Calculated properties

crystal & symmetry & system & theory & remark & result \\
\hline
tetragonal CsHgNaTe$_2$ & I$\bar{4}$m2, No. 119 & - & HSE06 & - & calculated band gap E$_g$ 1.14 eV \\
monoclinic zinc molybdate (ZnMoO$_4$) & P2/c, No. 13 & point defect Fe$_{Zn}$, 1 in 4 & PBEsol & - & net spin magnetic moment per cell 4 Bohr magnetons; maximum local spin moment 3.404 Bohr magnetons \\
rhombohedral NiO$_6$PtSr$_2$(11$\bar{2}$0) surface & R$\bar{3}$, No. 148 & 11.1 Å film & r2SCAN & - & avg. NN distance r$_{NN}$ 1.999 angstrom; separation of the film's two opposite outermost atomic planes 10.75 angstrom; shortest interatomic distance d$_{min}$ 1.743 angstrom \\
orthorhombic CNNb$_2$ & Cmc2$_1$, No. 36 & point defect V$_{Nb}^{0}$, 32-atom cell & r2SCAN+SOC & - & average DOS within approximately ±0.4 eV of the Fermi level 0.443 states/eV per atom \\
triclinic AsBi$_3$SbSe$_2$ & P$\bar{1}$, No. 2 & - & PET-MAD-S 1.6 (machine-learned potential) & - & aggregate shear-wave velocity V$_S$ 1.433 km/s; Debye temperature from elastic wave velocities 151.6 K \\
hexagonal RuScSi & P$\bar{6}$2m, No. 189 & point defect Sn$_{Si}$ (9-fold site), 1 in 9 & r2SCAN+SOC & - & average DOS within approximately ±0.4 eV of the Fermi level 0.285 states/eV per atom \\
trigonal Ga$_2$GeMn$_2$(10$\bar{1}$0) surface & P$\bar{3}$m1, No. 164 & 10.6 Å film & PBEsol+DMFT & - & calculated band gap E$_g$ 0.00 eV \\
tetragonal Al$_8$Cu$_3$Ir$_2$Ni$_3$ & P4mm, No. 99 & point defect Ag$_{Cu}$ (next to 8 Al, 1 Cu and 5 Ir), 1 in 6 & HSE06 & - & ΔE$_{sub}$ 0.86 eV \\
ilmenite zinc metastannate & - & point defect As$_{Zn}$, 1 in 8 & HSE06 & doubtful: it includes the strain energy of another functional's geometry & ΔE$_{sub}$ 4.01 eV \\
orthorhombic Cd$_2$HgTe$_3$(110) surface & Cmc2$_1$, No. 36 & 13.8 Å film & PBEsol & - & surface energy per unit area 0.19 J/m^2 \\
Ir$_2$Y$_5$ & - & film with its surfaces parallel to the (001) planes, about 7 Å thick, with Co for the outermost Ir & HSE06 & - & average DOS within approximately ±0.2 eV of the Fermi level 0.764 states/eV per atom \\
monoclinic Ca$_2$Pd$_2$Zn & C2/m, No. 12 & - & optB88-vdW & - & average DOS within approximately ±0.4 eV of the Fermi level 0.397 states/eV per atom \\